Sc9Bi5O5 (space group P4/n, tetragonal) by r²SCAN+rVV10 → ΔE_f -2.16 eV per atom
ZrCl4 (space group P21212, orthorhombic) by HSE06 → calculated band gap 4.49 eV